Calculated properties

| Formula | Case | Functional | Remark | Initial-state adsorption energy E_ads (negative values indicate binding) [eV] |
|---|---|---|---|---|
| amorphous SiO2 with 4.1 OH per nm² | etch step (*O)3SiF + HF(g) → (*O)2SiF2 + *OH (HF breaking the Si-O back bond), at a site where one Si atom starts bonded to F at 1.58, O at 1.60, O at 1.61, O at 1.63 Å, 1.45 nm² cell | ωB97M-V//r²SCAN+rVV10 | not checked against measurements; one patch of a glass that a learned potential made; one site of one small amorphous model; the reference surface relaxed to a lower form; the surface is metastable, as it has a lower form | -0.53 |